Simulation summary

When TaAu4 in I4/mmm is calculated with r2SCAN, the lattice parameter a is 2.927 angstrom, the c-axis lattice parameter is 20.38 angstrom, the mass per unit volume is 18.43 g cm⁻³, the average nearest-neighbor distance is 2.882 angstrom and the min. internuclear distance is 2.855 angstrom.